- hexagonal WC (#187): r2SCAN + SOC (remark: not checked against measurements) electron-phonon coupling constant λ 0.157, transport electron-phonon coupling constant λ_tr (along a) 0.167, transport electron-phonon coupling constant λ_tr (along c) 0.160, logarithmic average phonon energy ω_log 43.0 meV
- a-InGaZnO₄ (low density, 5.24 g/cc), O atom (bonded to 2 In and 1 Ga at 1.89 to 2.22 Å), defect-free, melt-quenched sample 1: DFT-r2SCAN (remark: such values missed their lab check; a learned potential made the glass) quadrupole coupling C_Q of ¹⁷O 5.34 MHz, field-gradient asymmetry η 0.25